Calculated properties

ThPd$_2$Si$_2$ in #139 (+0.8% isotropic strain within the (001) plane) was studied in SevenNet-l3i5 (machine-learned potential), where its lowest Γ-point phonon frequency excluding acoustic modes (imaginary reported as negative) equals 84.53 cm-1.

ZnGeN2 in P-6m2 was studied in LDA (remark: doubtful), where its mean density of states in a window of roughly ±0.2 eV centred on E$_F$ equals 0.339 states/eV per atom.

Within PBE, rocksalt BaSe (+2.4% isotropic strain within the (001) plane) is found to have a density of 4.651 g/cm3, a mean distance to the closest neighbouring atom of 3.310 Å, a smallest first-neighbour distance of selenium of 3.310 Å, a longest Se–neighbour distance in the first coordination sphere of 3.416 Å and an out-of-plane strain normal to (001) of -0.766 %. As measured, unstrained BaSe (cubic, Fm-3m) has a density of 5.02 g/cm³ (298 K).

Within r²SCAN, MgSiO$_3$ in #161 is found to have a theoretical E$_g$^dir of 6.524 eV. Measurements on MgSiO3 (enstatite, Pbca) find a band gap of 8.8 eV (300 K, normal-incidence specular reflectance).